the gas-phase ion-pair formation e⁻ + SnH(NMe2)2 → Sn(NMe2)2⁺ + H⁻ + e⁻ was studied in PBE0-D3(BJ)//ωB97X-D3(BJ) (remark: not checked against measurements), where its 0 K thermochemical threshold energy equals 7.57 eV.
CF$_{3}$C(O)CC(CF$_{3}$)O* → CF$_{2}$C(O)CC(CF$_{3}$)O* + F* on Ir(211) was studied in rev-vdW-DF2 (remark: not checked against measurements), where its reaction energy for separately adsorbed reactants and products equals -0.31 eV.
Cu at the Ti position (Cu$_{\mathrm{Ti}}$) in rutile titania [P4$_{2}$/mnm, tetragonal] (charge -1, spin 1, about D2h symmetry, nucleus: Ti with 6 O at 1.92 to 2.00 Å, 3.54 Å from the atom with the most spin, mean of 4 alike) was studied in PBEsol on HSE06 geometries (remark: not checked against measurements), where its nuclear quadrupole coupling constant C$_{Q}$ of ⁴⁷Ti equals -17.7 MHz.
Ag at the Σ13 (510)[001] symmetric tilt grain boundary in fcc Cu (area per solute atom of 0.98 nm²) was studied in r²SCAN (remark: only its sign was checked against measurements), where its Rice-Wang change in work of separation per solute atom, solute at its most stable site on either fracture surface (negative if embrittling) equals 0.03 eV and its solute-induced change in work of separation, with the solute at its most stable site on either fracture surface equals 0.00 J/m2.
Within ωB97M-V//ωB97X-D3(BJ), the gas-phase ion-pair formation e⁻ + SnMeCl → SnMe⁺ + Cl⁻ + e⁻ (remark: not checked against measurements) is found to have a 0 K thermochemical threshold energy of 7.13 eV.
AlMe3 adsorbed on hydroxylated hexagonal La2O3(0001), with 10.0 OH per nm² (coverage 0.83 per nm², intact) was studied in RPA+rSE@PBEsol//r2SCAN+rVV10 (remark: not checked against measurements; one of several forms of this termination; counts from the monomer, though the vapour can be largely dimers; the surface is metastable, as it has a lower form; a bond of the surface opens), where its binding energy to the surface (negative if bound) equals -2.27 eV.
Within harmonic transition-state theory on RPBE//rev-vdW-DF2, the reaction NiCp(NO)* + O* → Ni(cyclo[CCHCHCHCH])(NO)* + OH* on Ni(111) is found to have a log10(k$_{f}$/s⁻¹) at 200 °C, per site at unit coverages of -1.3, a log10(k$_{f}$/s⁻¹) at 300 °C, per site at unit coverages of 1.1 and a log10(k$_{f}$/s⁻¹) at 400 °C, per site at unit coverages of 2.8.
Within RPBE//rev-vdW-DF2, Al(C$_{2}$H$_{5}$)F$_{2}$(ads) → AlF$_{2}$(ads) + C$_{2}$H$_{5}$(ads) on Al$_{3}$Ti(110) with Al termination is found to have an E$_{a}$ from the adsorbed reactant of 0.53 eV and an apparent activation energy relative to the gas-phase reactant of -0.61 eV.